First-principles data

1. In8SnPb [C2/m]: HSE06 volume per atom 27.3 Å³ per atom
2. Au3 Rb1 Si1 [R3m], +0.5% equibiaxial strain in (11-20): HSE06 volume per atom 23.8 Å³ per atom
3. IrCu [I41/amd]: HSE06 DOS near EF (about ±0.2 eV) 0.542 states/eV per atom, average vF 3.938 10⁵ m/s
4. N4 Si1 Sn1 Zn2 [I-4], +2% equibiaxial strain in (001): PBEsol lowest optical-branch frequency at the BZ center (negative for an imaginary mode) 157.2 cm⁻¹, average electronic part of the relative permittivity 6.390, long-wavelength index of refraction (isotropic average) 2.528